We ran r²SCAN on an O atom (bonded to 1 In and 3 Zn; 2.64 Å from the defect) at interstitial H (charge -1; as H on metal; nearest metals Zn at 1.7 Å, Zn at 1.7 Å, Zn at 2.6 Å, In at 3.0 Å and Zn at 3.1 Å) in amorphous indium zinc oxide with an atomic In:Zn ratio of 1:3 (remark: such values missed their lab check; a learned potential made the glass; usually not the lowest form at this charge; includes a lasting rearrangement of the glass) and found that its ¹⁷O QCC (C_Q) is 3.36 MHz and its η (EFG) is 0.42.
We ran r2SCAN+rVV10 on a free-standing (100) film of 5 cation layers cut from body-centred tetragonal (P42/mnm) AlN (5.3 x 5.3 x 3.1 Å reference cell for hkl, uncovered surfaces) (remark: not checked against measurements) and found that its average Bader charge on the cations of cation plane 1, counting inwards from the surface (mean of the two sides) is 2.39 e, its average Bader charge on the cations of cation plane 2, counting inwards from the surface (mean of the two sides) is 2.42 e and its average Bader charge on the cations of cation plane 3, counting inwards from the surface (mean of the two sides) is 2.42 e.
We ran TASK on r2SCAN geometries on silicon-doped P6₃mc ZnO with 1.39% substitution on the zinc sublattice (5.9×10²⁰ dopant atoms/cm³) (neutral dopants on a regular lattice, r2SCAN cell of the dopant-free crystal, SOC off) (remark: not checked against measurements) and found that its doping-induced shift of the lowest sublevel of the split valence band edge is -0.315 eV, its spectral weight in the lowest-energy level arising from valence band edge splitting is 17 %, its valence band edge shift due to doping (second split component from the bottom) is 0.062 eV and its spectral weight of the second-lowest VBM-derived level is 73 %.
When the reaction Ti(CH3)Cl3* + Si* → Ti(CH3)Cl2* + SiCl* on Si-terminated C49-TiSi2(021) (axes a < c < b) is calculated with harmonic transition-state theory on r2SCAN+rVV10//rev-vdW-DF2 (remark: the same calculation in rev-vdW-DF2 missed its lab check on barriers), the log10 of the forward rate constant in site⁻¹ s⁻¹ at 200 °C and unit coverages is 7.1, the log10 of the forward rate constant in site⁻¹ s⁻¹ at 300 °C and unit coverages is 7.9 and the log10 of the forward rate constant in site⁻¹ s⁻¹ at 400 °C and unit coverages is 8.5.
When the splitting of surface-bound NH into adsorbed hydrogen and nitrogen atoms on Ir(111) is calculated with optB88-vdW//rev-vdW-DF2 (remark: not checked against measurements), the ΔE_rxn (species adsorbed separately) is 0.23 eV.
When an Ag-for-Si substitution (Ag(Si)) in 4H-silicon carbide (Si_h site, net magnetic moment 1 μB at q = -2 and 0 μB at q = -3, not the lowest-energy form but a metastable one at q = -3) is calculated with HSE (remark: such barriers missed their lab check, and real ones can be far lower), the classical barrier for electron capture at charge state -2 (configuration-coordinate diagram) is 0.11 eV and the Eb (Marcus), electron capture, q = -2 is 0.12 eV.
When the reaction [C4H9S]* + Ru(tmm)(CO)3 → [C4H9S]Ru(tmm)(CO)2* + CO (Ru(tmm)(CO)3 = tricarbonyl(trimethylenemethane)ruthenium) at a full inhibitor layer of butanethiol (bound by BuSH + OH* → C4H9S* + H2O; 5.6 per nm²) on Cu2O(100) with 5.6 bridging OH per nm² (a model of copper's native oxide) (1.43 nm² cell, gas at 10 Pa) is calculated with transition-state theory on optB88-vdW//r2SCAN+rVV10 (remark: not checked against measurements; from a constrained structure, not a true saddle; the final products' energy is unknown; with estimated vibrations), the log10 of net reaction events per site per second at 150 °C, disregarding competing reactions is -72.8, the log10 of net reaction events per site per second at 250 °C, disregarding competing reactions is -59.0 and the log10 of net reaction events per site per second at 350 °C, disregarding competing reactions is -49.7.
We ran r²SCAN on an In atom (with a share of the trapped electrons; neighbours O at 2.16, 2.16, 2.22 and 2.24 Å; nearest metal Ga at 2.92 Å; 2.13 Å from the defect) at an O vacancy (charge 0; the missing O was bonded to 1 In and 2 Ga; nearest metals Ga at 2.0 Å, In at 2.1 Å, Ga at 2.3 Å, In at 2.4 Å and In at 3.2 Å) in amorphous indium gallium oxide with an atomic In:Ga ratio of 2:1 (remark: not checked against measurements; a learned potential made the glass; with the core hole its sign may differ) and found that its initial-state contribution to the In 1s binding energy shift from the average over In atoms in the defect-free film is 0.36 eV and its In 1s binding energy shift in the initial-state approximation, relative to the same atom without the defect is 0.64 eV.
We ran rev-vdW-DF2 on AlH3 adsorbed on Co(0001) (remark: some starts fell apart, so it may be short-lived) and found that its d(Al_ads–Co_surf), shortest is 2.33 Å, its d(H_ads–Co_surf), shortest is 1.64 Å and its aluminum–hydrogen bond length in the adsorbate is 1.77 Å.
When a Zn atom (bonded to 3 O; to 4 O without the defect; 2.56 Å from the defect) at an O vacancy holding one H (charge +1; as H on metal; the missing O was bonded to 1 Ga and 3 Zn; nearest metals Ga at 1.7 Å, Zn at 1.9 Å, Zn at 2.5 Å, Zn at 2.6 Å and Zn at 3.2 Å) in amorphous In-Ga-Zn oxide (In:Ga:Zn = 1:1:4) is calculated with LAK on r2SCAN geometries (remark: such values missed their lab check; a learned potential made the glass; includes a lasting rearrangement of the glass), the ⁶⁷Zn C_Q is 57.5 MHz.
We ran rev-vdW-DF2//r2SCAN+rVV10 on the reaction ZnCl2(NH3)* + 2 H* (on O) → Zn vacancy holding 2 H + ZnCl2(NH3)(g) at a top Zn atom (originally bonded to 3 O) on bare wurtzite ZnO(10-10) (1.34 nm² cell) (remark: not checked against measurements; a state may be metastable) and found that its E_des of the etch product is 2.87 eV.
When titanium at the Σ13 (320)[001] symmetric tilt boundary of face-centered cubic Cu (area per solute atom of 0.69 nm²) is calculated with r²SCAN (remark: not checked against measurements), the energy change on moving the solute from a substitutional site in bulk Cu to its most stable site on either fracture surface is -0.27 eV.
When perovskite-phase CaTiO₃ with La occupying 2 of the Ca sites and Sc occupying 2 of the Ti sites in 8 formula units (space group P1, single quasi-random configuration, relaxed stress-free cell, referred to pseudocubic axes a ≤ b ≤ c) is calculated with PBEsol on r2SCAN+rVV10 geometries (remark: this method missed its lab check), the ion-clamped dielectric constant in the a direction is 5.74, the clamped-ion permittivity along the b axis is 5.67 and the clamped-ion dielectric constant in the c direction is 5.63.
We ran HSE06 (relaxed in HSE06) + transition-state theory with r2SCAN prefactors on O vacancy in amorphous In–Ga–O with a cation ratio In:Ga of 1:5 (N = 180 atoms, sample 3) (remark: a learned potential made the glass; not checked against measurements; corrected for the glass's own relaxation) and found that its log10 of the defect diffusion coefficient in cm²/s at 100 °C, with the Fermi level at the CBM and trapping at charge 0 is -26.3, its log10 of the defect diffusion coefficient in cm²/s at 200 °C, with the Fermi level at the CBM and trapping at charge 0 is -21.2, its log10 of the defect diffusion coefficient in cm²/s at 300 °C, with the Fermi level at the CBM and trapping at charge 0 is -17.7 and its log10 of the defect diffusion coefficient in cm²/s at 400 °C, with the Fermi level at the CBM and trapping at charge 0 is -15.3.
We ran optB88-vdW//r2SCAN+rVV10 on tricarbonyl(2,3-dimethylbutadiene)ruthenium adsorbed on a full inhibitor layer of (dimethylamino)trimethylsilane (bound by SiMe3(NMe2) + H* → SiC3H9* + C2H7N; 2.8 per nm²) on a-SiO₂ with a surface OH coverage of 4.1 per nm² (surface cell area 1.45 nm²) (remark: not checked against measurements; one patch of a glass that a learned potential made; the slab has a lower form) and found that its adsorption energy for molecular (undissociated) adsorption, negative if favorable is -0.77 eV.
We ran PBEsol on r2SCAN+rVV10 geometries on a free-standing ZrO₂ slab (parent phase: monoclinic P21/c, orientation: (001), cation layers: 6) (H₂O uptake: 4 per 27 Å² per face) (remark: not checked against measurements) and found that its ΔE vs. bulk m-phase (P21/c) and free H₂O at 0 K is -295.9 meV per cation.
When ZrCl4 adsorbed on a-Si₃N₄ with an areal density of 4.3 per nm² for NH₂ and 4.3 per nm² for NH (surface cell area 1.16 nm²) is calculated with r2SCAN+rVV10 (remark: one patch of a glass that a learned potential made; the slab has a lower form), the shortest adsorbate–surface Zr–N distance (Zr of the adsorbate, N of the surface) is 2.34 Å, the shortest adsorbate–surface Cl–H distance (Cl of the adsorbate, H of the surface) is 2.39 Å, the max. Δd/d0 of the molecule's Zr-Cl bonds on adsorption is 6 % and the Bader net charge of the adsorbate is -0.21 e.
When the 18 Ga atoms in amorphous 1:1:2 indium-gallium-zinc oxide (quenched, defect-free, sample ID 4) is calculated with HSE06 on r2SCAN geometries (remark: such values missed their lab check; a learned potential made the glass), the avg. ⁷¹Ga QCC magnitude (C_Q, all sites) is 15.8 MHz, the mean gallium-71 quadrupolar coupling magnitude C_Q for the 15 atoms with 4 oxygen nearest neighbours is 15.7 MHz and the mean gallium-71 quadrupolar coupling magnitude C_Q for the 3 atoms with 5 oxygen nearest neighbours is 16.3 MHz.
When an unsupported 6-cation-layer Hf₀.₅Zr₀.₅O₂ (010) slab cleaved from the antipolar Pbca phase (indices in the a, b, c = 10.0, 5.2, 5.1 Å setting, Hf/Zr alternating plane by plane, after adsorption of 2 H₂O per side per 51 Å² cell) is calculated with r2SCAN on r2SCAN+rVV10 geometries (remark: the same calculation in r2SCAN+rVV10 missed its lab check), the surface formation energy (mean of both faces, relative to the crystal and free H2O at 0 K) is 0.42 J/m² and the binding energy per adsorbed H₂O relative to the pristine film (negative for favorable binding) is -2.227 eV.
When gaseous CuCp(PF3) (name: (cyclopentadienyl)(trifluorophosphine)copper) is calculated with binary-encounter-Bethe (BEB) theory on Hartree-Fock orbitals with an ωB97M-V threshold (remark: not checked against measurements; Hartree-Fock's electronic state may differ from DFT's), the σ_ion (total, electron impact, 70 eV) is 16.8 Å², the σ_ion (total, electron impact, 100 eV) is 17.3 Å², the σ_ion (total, electron impact, 200 eV) is 15.2 Å², the σ_ion (total, electron impact, 500 eV) is 9.90 Å² and the σ_ion (total, electron impact, 1000 eV) is 6.29 Å².
We ran DFT-LDA on rutile TiO₂ codoped with 2 In_Ti and 1 Mo_Ti per 8 f.u. (most stable arrangement identified, unstressed, Imm2 (No. 44), ideal rutile frame with a ≤ b) (remark: not checked against measurements) and found that its unit cell parameter a is 4.670 Å, its b lattice parameter is 4.670 Å, its length of lattice vector c is 3.022 Å, its volume per formula unit is 32.92 Å3 and its greatest deviation of any interaxial angle from 90° is 2.3 °.
We ran ωB97M-V/SMD//B3LYP-D4 with no outer waters on aqueous [Co(NH3)3(H2O)3]²⁺ (octahedral, quartet) and found that its highest occupied MO energy is -9.935 eV, its LUMO eigenvalue (state may have diffuse character) is 0.504 eV, its implicit-solvent free energy of solvation is -837.7 kJ/mol and its electric dipole moment with respect to the center of mass is 3.52 D.
When a C atom (bonded to H and 2 C, and to 2 Mo of the surface; one of 2 alike) of intact adsorbed pyrrole on pristine molybdenum (110) substrate (adsorbate coverage of 0.89 per nm²) is calculated with RPBE ΔSCF on r2SCAN+rVV10 geometries (remark: its lab check passed, but had no case like this), the C 1s binding energy (referenced to the Fermi level, calibrated to one measured line) is 284.31 eV.
We ran transition-state theory on ωB97M-V//r2SCAN+rVV10 on the reaction O-H* + SiMe3(NMe2) → O-SiMe3* + HNMe2 (SiMe3(NMe2) = (dimethylamino)trimethylsilane) on Si0.5Ge0.5(100), with OH on each dimer's Si and H on its Ge, on alternate sides of the row (1.22 nm² cell, gas at 10 Pa) (remark: r2SCAN+rVV10 missed its lab check on sticking probabilities; one random arrangement of the alloy) and found that its log10 of net reaction events per site per second at 150 °C, disregarding competing reactions is 0.6, its log10 of net reaction events per site per second at 250 °C, disregarding competing reactions is 0.0, its log10 of net reaction events per site per second at 350 °C, disregarding competing reactions is -0.3 and its log10 of net reaction events per site per second at 450 °C, disregarding competing reactions is -0.6.
When the gas-phase protolysis AlF3 + HN(CH3)2 → Al(N(CH3)2)F2 + HF is calculated with ωB97X-D3(BJ), the d(Al–N) of the new bond in the first product is 1.75 Å, the Mayer bond order between the newly bonded Al and N atoms in the first product is 1.23, the Hirshfeld charge of Al in the first product is 0.73 e, the d(H–F) of the new bond in the second product is 0.93 Å and the Mayer bond order between the newly bonded H and F atoms in the second product is 0.97.
When randomly located carbon interstitial defects (C_i) in titanium [No. 194] (defect-to-lattice-site ratio 3.1:100, frozen ions, orientationally averaged) is calculated with PBEsol + Kubo-Greenwood (remark: not checked against measurements; the extrapolation to zero broadening is over 20% unsure), the ρ0 is 45.0 μΩ-cm and the concentration-normalised residual resistivity of the defects is 14 μΩ cm per % of sites.
We ran GGA-PBEsol on perovskite-phase CaTiO₃ with Mg occupying 1 of the Ti sites and La occupying 2 of the Ca sites in 8 formula units (most stable configuration found, fully relaxed, P1 symmetry, pseudocubic a ≤ b ≤ c, clamped single-domain values at 0 K) (remark: the same calculation in r2SCAN+rVV10 missed its lab check; the perovskite cell's tilts and polarity may come from its cation order; functionals disagree on how polar it is; the cell is polar, so this may be a frozen ferroelectric's response; r2SCAN+rVV10 overestimates undoped CaTiO3's permittivity) and found that its a-axis relative permittivity between −1 and +1 MV/cm is 134, its change in a-axis polarization from 0 to 1 MV/cm for the field polarity with the smaller response is 11.15 μC/cm², its dielectric energy density under 1 MV/cm applied in the less polarizable sense along a is 4.78 J/cm³, its induced dipole moment per unit volume along a at 1 MV/cm (softer bias polarity) is 12.46 μC/cm² and its dielectric energy density under 1 MV/cm applied in the more polarizable sense along a is 5.09 J/cm³.
We ran GGA-PBEsol on nickel monoaluminide [No. 221] (uniaxial tension along [100] superimposed on a constant hydrostatic pressure of 4 GPa, other stress components relaxed, stress and strain relative to the hydrostatic state) and found that its true stress in tension at 1% strain is 1.10 GPa, its true stress in tension at 2.5% strain is 2.50 GPa, its true stress in tension at 5% strain is 4.36 GPa, its true stress in tension at 7.5% strain is 5.87 GPa, its true stress in tension at 10% strain is 7.26 GPa and its true stress in tension at 12.5% strain is 8.47 GPa.
When Y on Hf's site near the interface of monoclinic HfO2(001) on amorphous SiO2 (depth 0.9 Å into m-HfO₂ measured from interface 2, 7 O neighbours) is calculated with TASK (remark: one site in one model; shallow levels aren't counted), the stable charge state (EF at VBM of monoclinic HfO₂) is 1 e and the stable charge with the Fermi level at the CBM of monoclinic HfO₂ is -1 e.
When the dissociation of gaseous ZnCl₂(NH₃) into ZnCl₂ and NH₃ is calculated with B2GP-PLYP-D3(BJ)//ωB97X-D3(BJ) (remark: not checked against measurements), the BDE at 0 K is 0.86 eV.
When splitting of chemisorbed SiF₂CH₃ into adsorbed SiFCH₃ and a fluorine adatom on Si-terminated CoSi₂(111) is calculated with rev-vdW-DF2, the Si–F distance in the transition state, breaking bond is 2.39 Å, the imaginary frequency of the transition state (magnitude, rigid slab) is 97 cm^-1, the transition-state net Bader charge of the adsorbate is -0.48 e and the ZPE correction to Ea,fwd is -0.02 eV.
When the solution-phase reaction SiF₂(OSiH₃)₂ + NH₂OH → SiF₂(ONH₂)(OSiH₃) + SiH₃(OH) (solvent: water) (undissociated solutes at 1 mol L⁻¹ in pure water, no explicit solvent molecules) is calculated with ωB97M-V/SMD//B3LYP-D4 (remark: checked against only a few measurements), the reaction free energy at 25 °C is 22.0 kJ/mol and the change in electronic energy on reaction is 22.8 kJ/mol.